Simulation summary

- bare W(110), tetrakis(dimethylamido)hafnium adsorbed on a full inhibitor layer of FC6H4NH2 (bound by FC6H4NH2 → C6H5NF* + ½ H2; 2.7 per nm²), less one molecule per cell,, 1.48 nm² cell: r2SCAN+rVV10 d_min(Hf_molecule–N_inhibitor) 2.60 angstrom, height of the precursor's Hf relative to the undisturbed layer's topmost non-H atom 1.5 angstrom, net QTAIM (Bader) charge of the adsorbed species 0.07 e